{"formula": "hexagonal Ta2BP", "sg": "P6_3/mmc", "case": "(11-20)-oriented surface, film thickness 5.0 Å", "xc": "HSE06 hybrid DFT", "remark": "doubtful: it includes the strain energy of another functional's geometry", "surface energy [J/m²]": 3.34}
{"formula": "ordered AlP0.5As0.5", "case": "(110) slab, ≈8 Å thick, As → Sb substitution at the outermost As sites", "xc": "HISS+SOC", "electron affinity [eV]": 4.16}
{"formula": "cubic BaSi2", "sg": "P4_332", "case": "rhenium substituting for silicon, 1/16 substitution", "xc": "r2SCAN meta-GGA", "lattice constant a [Å]": 6.744, "mean distance from the doped site to its 3 nearest neighbours [Å]": 2.386, "change in volume per atom [%]": 0.347}
{"formula": "monoclinic Ti3TeSe2", "sg": "C2/m", "xc": "r²SCAN+D3(BJ)", "volume [Å³ per atom]": 19.8}
{"formula": "TaNO", "sg": "I41md", "case": "neutral Ta vacancy, 30-atom cell", "xc": "DFT (PBEsol)", "net spin moment of the cell [μB]": 3, "largest spin moment on one atom [μB]": 1.205}
{"formula": "cubic V6MoAl", "sg": "Pm-3", "case": "indium substituting for aluminum, 1/4 substitution", "xc": "DFT (PBEsol)", "density of states within about 0.4 eV of the Fermi level [states/eV per atom]": 1.050}
{"formula": "hexagonal Co2Ni2InSb", "sg": "P-6m2", "xc": "DFT (PBEsol)", "remark": "not the ground state", "bulk modulus [GPa]": 162}
{"formula": "monoclinic NbMo3As6", "sg": "Cm", "case": "neutral missing arsenic atom (site 4 of 6), 30 atoms per supercell", "xc": "HSE06 hybrid DFT", "density of states within about 0.4 eV of the Fermi level [states/eV per atom]": 0.345}
{"formula": "monoclinic Ge3SSeTe", "sg": "Cm", "case": "(0 1 0)-oriented surface, film thickness 4.0 Å", "xc": "DFT (PBEsol)", "ionization potential [eV]": 4.91}
{"formula": "rhombohedral Cs2InBiI6", "sg": "R-3", "case": "(10-10)-oriented surface, film thickness 10.2 Å", "xc": "HSE06 hybrid DFT", "mean distance to the nearest neighbour [Å]": 3.170, "distance between the film's outermost nuclei [Å]": 9.565, "shortest distance between two atoms [Å]": 2.859}
{"formula": "PtPdTe2Se2", "sg": "Pc", "xc": "DFT (PBEsol)", "remark": "without LO-TO splitting", "highest zone-center phonon frequency [cm⁻¹]": 187}
{"formula": "24R-SiC", "case": "copper substituting for silicon (site 5 of 8), x_Cu = 12.5%", "xc": "PBEsol+DMFT", "largest lasting moment of a d shell in the paramagnet [μB]": 0.015, "largest instantaneous moment of a d shell [μB]": 0.490}
{"formula": "orthorhombic Sr2CdO3", "sg": "Imm2", "xc": "HSE06 hybrid DFT", "theoretical widest gap near the Fermi level [eV]": 2.905, "theoretical gap between filled and empty levels [eV]": 2.905}
{"formula": "MgLaCu2Si2", "sg": "C2/m", "case": "neutral Mg-on-Si antisite, 24-atom cell, from the pure elements", "xc": "DFT-LDA", "remark": "doubtful: it includes the strain energy of another functional's geometry", "formation energy [eV]": 1.12}
{"formula": "TaCo2Ni", "case": "(0001) slab, slab thickness of about 12 Å, indexed in the ordered cell, Co atoms nearest the surface replaced with Ru", "xc": "r2SCAN meta-GGA", "work function [eV]": 5.28}
{"formula": "trigonal Sb2Te3", "sg": "P-3m1", "case": "two-dimensional (2D) nanosheet, 3L", "xc": "SCAN+rVV10", "ionization potential [eV]": 4.82}
{"formula": "SrPuO4", "sg": "R-3m", "case": "neutral Pu-on-Sr antisite, 24-atom cell", "xc": "HSE12s", "net spin moment of the cell [μB]": 14, "largest spin moment on one atom [μB]": 3.047}
{"formula": "orthorhombic La2Zn6SiGe", "sg": "Amm2", "xc": "HSE06 hybrid DFT", "density of states within about 0.4 eV of the Fermi level [states/eV per atom]": 0.217, "shear modulus (Hill average) [GPa]": 60.14, "Young's modulus (Hill average) [GPa]": 143.3, "highest zone-centre vibration of the computed cell [cm⁻¹]": 318.8, "Poisson's ratio (Hill average)": 0.192, "longitudinal speed of sound in a polycrystal [km/s]": 4.887}
{"formula": "tetragonal Pd3Si", "sg": "I-4", "xc": "optPBE-vdW", "density of states within about 0.4 eV of the Fermi level [states/eV per atom]": 0.424}
{"formula": "monoclinic WSnS2Se2", "sg": "Cm", "case": "two-dimensional (2D) nanosheet, 3L", "xc": "rVV10", "remark": "doubtful", "work function [eV]": 5.74}
{"formula": "VPtSe3Te", "case": "iodine substituting for selenium (site 3 of 3) in a sheet, x_I = 8.33%", "xc": "r2SCAN meta-GGA", "density of states within about 0.4 eV of the Fermi level [states/eV per atom]": 0.236, "spin polarisation near the Fermi level [%]": 37.32, "net spin moment of the cell [μB]": 4.877, "largest spin moment on one atom [μB]": 1.357}
{"formula": "monoclinic SrBi2O4", "sg": "C2/m", "case": "phosphorus substituting for oxygen (site 2 of 4), 1/16 substitution", "xc": "rVV10", "substitution energy [eV]": 4.75}
{"formula": "tetragonal Hf2TaPt9", "sg": "P4/mmm", "case": "molybdenum substituting for hafnium, 1/4 substitution", "xc": "DFT (PBEsol)", "substitution energy [eV]": 3.71}
{"formula": "RbO3", "sg": "P21/c", "case": "(001) surface, 11.2 Å film", "xc": "EV93", "electron affinity [eV]": 2.93}